Computed values

When an In atom (bonded to 5 O at 2.09 to 2.22 Å) in glassy InGaZnO$_4$ (sample 4, generated by quenching, no defect introduced) is calculated with DFT-r2SCAN (remark: such values missed their lab check, which had only other elements; a learned potential made the glass; the sign means little, as η is near 1), the QCC C_Q for In-115 is -114 MHz and the electric-field-gradient (EFG) asymmetry η is 0.99.